When Gd2FeGa7 (P4mm) is calculated with PBE+U, the computed lowest unoccupied minus highest occupied band energy on the Brillouin-zone sampling grid (can exceed the band gap, 0 if smaller than 0.1 eV) is 0.00 eV.